Calculated properties

| formula | symmetry | theory | states at the Fermi level per eV per atom of its element (Ca 3d) | states at the Fermi level per eV per atom of its element (V 3d) | states at the Fermi level per eV per atom of its element (Rh 4d) |
|---|---|---|---|---|---|
| CaVRh2 | P4/mmm | r2SCAN | 0.17 | 0.73 | 0.26 |